Computed values

According to DD-r2SCANH, Li$_{2}$Mg$_{2}$SbBi [P4mm, tetragonal] has a computed energy band gap of 1.23 eV.